B2GP-PLYP-D3(BJ)//ωB97X-D3(BJ) predicts that the removal of NiPr2 from gaseous SiCl3(NiPr2) to leave SiCl3 (remark: not checked against measurements) has a bond dissociation energy D_0 of 4.13 eV.
PBE0-D3(BJ)//ωB97X-D3(BJ) gives the gas-phase dissociation GeEt → Ge + C2H5 (remark: not checked against measurements; an atom's spin-orbit lowering may be too small) a bond dissociation energy D_0 of 2.40 eV.
B2GP-PLYP-D3(BJ)//ωB97X-D3(BJ) gives the gas-phase dissociation ZnCl(OEt) → Zn(OEt) + Cl (remark: not checked against measurements) a bond dissociation energy D_0 of 4.42 eV.
ωB97M-V//ωB97X-D3(BJ) gives the gas-phase dissociation MoO2Br2 → MoOBr2 + O (remark: not checked against measurements; unsure, as CCSD(T) disagrees) a bond dissociation energy D_0 of 5.71 eV.
B2GP-PLYP-D3(BJ)//ωB97X-D3(BJ) gives the gas-phase dissociation Hacnac → CH3NHC(CH2)CHC(O)CH3 + H (parent molecule: 4-methylamino-3-penten-2-one) (remark: not checked against measurements) a bond dissociation energy D_0 of 3.85 eV.
ωB97M-V//ωB97X-D3(BJ) predicts that homolytic cleavage of the As–O bond in gaseous AsO (remark: not checked against measurements) has a bond dissociation energy D_0 of 4.85 eV.
r2SCAN-D4//ωB97X-D3(BJ) predicts that the removal of one bromine atom from an isolated ZrBr3 molecule to leave ZrBr2 (remark: not checked against measurements) has a bond dissociation energy D_0 of 4.62 eV.
CCSD(T)//ωB97X-D3(BJ) gives the removal of one bromine atom from an isolated RuOBr3 molecule to leave RuOBr2 (remark: not checked against measurements; some of this molecule's thresholds have a large triples correction; a ground state's spin is unsure; spin-contaminated) a bond dissociation energy D_0 of 1.85 eV.
CCSD(T)//ωB97X-D3(BJ) gives the gas-phase dissociation NiPr2 → NiPr + iPr (parent molecule: diisopropylaminyl radical) (remark: not checked against measurements) a bond dissociation energy D_0 of 3.12 eV.
r2SCAN-D4//ωB97X-D3(BJ) predicts that the removal of one fluorine atom from an isolated BF3(OH2) molecule to leave BF2(OH2) (remark: not checked against measurements) has a bond dissociation energy D_0 of 7.19 eV.
B2GP-PLYP-D3(BJ)//ωB97X-D3(BJ) gives the gas-phase dissociation C5F10O → (CF3)2CFC(O)CF2 + F (parent molecule: perfluoro(3-methyl-2-butanone)) (remark: not checked against measurements) a bond dissociation energy D_0 of 4.77 eV.
B2GP-PLYP-D3(BJ)//ωB97X-D3(BJ) predicts that the gas-phase dissociation In(CH2Ph)Cl2 → In(CH2Ph)Cl + Cl (remark: not checked against measurements) has a bond dissociation energy D_0 of 3.73 eV.
PBE0-D3(BJ)//ωB97X-D3(BJ) gives the gas-phase dissociation GaMe(CF3) → GaMe + CF3 (remark: not checked against measurements) a bond dissociation energy D_0 of 1.40 eV.
r2SCAN-D4//ωB97X-D3(BJ) gives the gas-phase dissociation InH2(SiMe3) → InH(SiMe3) + H (remark: not checked against measurements) a bond dissociation energy D_0 of 2.85 eV.
r2SCAN-D4//ωB97X-D3(BJ) predicts that the removal of H2O from gaseous NbCl5(OH2) to leave NbCl5 (remark: not checked against measurements) has a bond dissociation energy D_0 of 0.63 eV.
CCSD(T)//ωB97X-D3(BJ) predicts that the removal of OH from gaseous IrF3(OH) to leave IrF3 (remark: not checked against measurements) has a bond dissociation energy D_0 of 3.22 eV.